crystal & symmetry & system & method & remark & result \\
\hline
Ca$_2$Zn$_3$CdSe$_2$Te$_4$ & C2 & - & DFT (PBEsol) & - & volume 31.1 Å^3/atom \\
La$_2$Ru$_3$Mn & R$\bar{3}$m & - & DFT (r2SCAN) & - & near-Fermi-level density of states (DOS, window half-width ≈ 0.2 eV) 0.799 states/eV per atom; spin polarization near the Fermi level -19.97 %; highest spin magnetic moment among all atomic sites 3.843 Bohr magnetons \\
InGa3AlSb5 & R3m & - & PET-OMAD-S (machine-learned potential) & - & C$_{44}$ 21.53 GPa; Poisson's ratio ν$_H$ in the Hill approximation 0.276; empirically estimated Vickers hardness 3.720 GPa; longitudinal wave velocity of the polycrystalline aggregate 3.858 km/s; polycrystalline transverse sound velocity 2.148 km/s; Debye temperature Θ$_D$ from the average sound velocity 229.6 K \\
Cd$_3$Hg$_2$S$_4$Se & R3m & - & hybrid DFT (HSE06) & without LO-TO splitting & maximum zone-center phonon frequency (no LO-TO splitting) 292 cm⁻¹ \\
ordered Sc$_{0.5}$In$_{0.5}$N & R3m & -1.5% biaxial strain parallel to (0001) & hybrid DFT (HSE06) & - & computed E$_{gap}$ 2.27 eV \\
La6Sc2SO & Fm-3m & - & LAK & - & computed E$_{gap}$ 0.00 eV \\
Mg$_3$Pt$_2$CuGa$_3$ & P$\bar{6}$2m & - & DFT (r2SCAN) & doubtful: the k-mesh, or the interpolation on it, may be too coarse & unit-cell parameter a 6.943 Å; cell parameter along the c axis 3.512 Å \\
WPd2 & Immm & - & SevenNet-0 (machine-learned potential) & - & Hill shear modulus 57.60 GPa; Young's modulus E in the Hill approximation 160.1 GPa; Poisson's ratio ν$_H$ in the Hill approximation 0.390; longitudinal wave velocity of the polycrystalline aggregate 4.697 km/s; polycrystalline transverse sound velocity 1.998 km/s; Debye temperature Θ$_D$ from the average sound velocity 271.3 K \\